Crystal, Symmetry, Case, Functional, Remark, Result
WRu2Pd, P4/mmm, -, MS2, -, DOS within ~0.2 eV of E_F 0.456 states/eV per atom; mean magnitude of the group velocity on the Fermi surface 5.575 10⁵ m/s
AuSi, Immm, -, r2SCAN+SOC, -, cell volume per atom 18.2 Å3/atom
Hf2Ni2GaSb, I-42d, -, DFT (PBEsol), -, harmonic average of the effective mass of holes over crystal directions 0.594 m_0; Voigt–Reuss–Hill shear modulus 83.99 GPa; aggregate Young's modulus Y (VRH) 211.1 GPa; single-crystal elastic constant C11 262.0 GPa; single-crystal elastic constant C12 86.95 GPa; single-crystal elastic constant C13 85.61 GPa
Y3RhAl3Sn2, P-62m, -, MACE-MPA-0 (machine-learned potential), -, bulk elastic modulus 80 GPa
LaHgPO, P4/nmm, -, HSE06 hybrid DFT, -, effective mass of electrons 0.24 m_0
Mg3AuAl3Si2, P-62m, -, DFT (PBEsol), -, bulk elastic modulus 85 GPa
MnAgGa, P63/mmc, -, r2SCAN meta-GGA, -, heat of formation -0.03 eV per atom
TiSi4TaC6, P3m1, +1.2% (10-10) biaxial strain, r2SCAN meta-GGA, doubtful, electron-phonon interaction constant lambda 0.733; mean free path l_e of conduction electrons at room temperature 3.091 nm
Cd6ZnS7, R3m, -, DFT (PBEsol), -, theoretical smallest direct gap 1.055 eV
MgScSn2, P4/mmm, -, r2SCAN+D3(BJ)-ATM, -, theoretical band gap 0.00 eV
ZrNb2Mn, Immm, -, DFT (PBEsol), -, cell volume per atom 16.6 Å3/atom
Li2Ta2SeS3, P3m1, -, AM05, doubtful: it includes the strain energy of another functional's geometry, heat of formation -1.22 eV per atom
InGa2P2Sb, Imm2, "-2.25% uniaxial deformation along [010], cell otherwise fixed", PET-OMAD-S (machine-learned potential), without LO-TO splitting, highest Γ-point phonon frequency 337 cm-1
L11 PtCu, -, -, DFT-LDA, -, theoretical band gap 0.00 eV
Hf3TaN, Pm-3m, -, HSE06 hybrid DFT, -, DOS within ~0.2 eV of E_F 0.382 states/eV per atom
SnPbAuI7, P1, -, TPSS, doubtful: it includes the strain energy of another functional's geometry, heat of formation -0.45 eV per atom